antiperovskite Mg3BiN, C-for-Bi substitution / DFT-HSE06 / transition level above valence band (+1/0): 0.16 eV / transition level below conduction band (+1/0): 1.10 eV / transition level above valence band (0/-1): 0.40 eV / transition level below conduction band (0/-1): 0.86 eV
AgBi2InS5 in Cmc2_1, #36, Sn-for-Bi substitution, site 4a: 0 0.35 0.28 / r²SCAN with HSE06 band edges (remark: further charges may be stable) / transition level above valence band (+1/-1): 0.07 eV / transition level below conduction band (+1/-1): 1.80 eV